compound & system & functional & remark & mean Pb-O bond length [angstrom] & mean Zn-O bond length [angstrom] & shortest O···C contact between neighbouring molecules [angstrom] & shortest F···C contact between neighbouring molecules [angstrom] & shortest F···H contact between neighbouring molecules [angstrom] & shortest Pb···O contact between neighbouring molecules [angstrom] \\
\hline
solid PbZn(hfac)4 & molecular crystal, space group P21/c, 8 formula units per primitive cell, an ordered model of a disordered crystal & rev-vdW-DF2 & the crystal wasn't fully relaxed & 2.415 & 2.043 & 2.85 & 2.97 & 2.48 & 2.94 \\